DFT-r2SCAN gives Nd6 Se8 Tb1 (Fm-3m) a volume of 28.0 Å³/atom.
DFT-r2SCAN gives Dy3MgIn (Cmcm) a volume of 27.7 Å³/atom.
DFT-PBEsol gives Pr2PdGa7 (P-4m2) a volume of 19.0 Å³/atom.
HSE06+D3 predicts that Cu1 Ga1 Te4 Zn2 (I-42m) has a volume of 26.9 Å³/atom.
DFT-r2SCAN gives Sc2NiS (R-3m) a volume of 17.7 Å³/atom.
DFT-HSE06 predicts that Mg4Te3S (Pmm2) has a volume of 30.6 Å³/atom.
DFT-r2SCAN predicts that Al3 Ti2 (P4/m) has a volume of 15.9 Å³/atom.
DFT-r2SCAN predicts that Sn3Te4 (Cmmm) has a volume of 33.5 Å³/atom.
r2SCAN+D4 predicts that Ge1 Hg2 Te4 (I-4) has a volume of 32.9 Å³/atom.
HSE06+D3 gives Li1 S1 Sb1 (P4/nmm) a volume of 21.3 Å³/atom.
DFT-HSE06 predicts that Na3 O4 Pa1 (I4/mmm) has a volume of 13.7 Å³/atom.
DFT-r2SCAN gives Sc2Co3Ga5 (Ibam) a volume of 14.9 Å³/atom.
HSEsol predicts that Br1 Ga1 Ge1 (Cmcm) has a volume of 27.3 Å³/atom.
r2SCAN+U predicts that Ca2 O8 Ti3 (C2/m) has a volume of 12.3 Å³/atom.
r2SCAN+U gives CuGaF6 (R-3) a volume of 11.1 Å³/atom.
r2SCAN+D4 predicts that Ga2AlN3 (Imm2) has a volume of 11.0 Å³/atom.